the reaction Ru(PhEt)(chd)* + O* → Ru(cyclo[CH2CHCHCHCHCH])(PhEt)* + OH* on Ru(0001) precovered with 5.0 O per nm² (1.59 nm² cell, PhEt: ethylbenzene, chd: 1,3-cyclohexadiene) was studied in optB88-vdW//rev-vdW-DF2 (remark: the same calculation in rev-vdW-DF2 missed its lab check on clean surfaces' barriers), where its energy barrier measured from the isolated adsorbed reactants equals 1.96 eV. the reaction RhCl3* + Si* → RhCl2* + SiCl* on Rh(111) was studied in optB88-vdW//rev-vdW-DF2 (remark: the same calculation in rev-vdW-DF2 missed its lab check; the barrier may be too low, as DFT didn't follow the whole path), where its energy barrier measured from the isolated adsorbed reactants equals 0.21 eV. MoBr4* + Zn* → MoBr3* + ZnBr* on Mo(110) predosed to 14.3 Zn per nm² (1.12 nm² surface supercell) was studied in rev-vdW-DF2 (remark: this method missed its lab check on clean surfaces' barriers; the barrier may be too low, as DFT didn't follow the whole path; DFT didn't follow the whole path), where its energy barrier measured from the isolated adsorbed reactants equals 0.15 eV. the reaction IrF6* + BH2* → IrF5* + BH2F* on Ir(211) was studied in optB88-vdW//rev-vdW-DF2 (remark: the same calculation in rev-vdW-DF2 missed its lab check; DFT didn't follow the whole path; further bonds break past the saddle), where its energy barrier measured from the isolated adsorbed reactants equals 0.40 eV.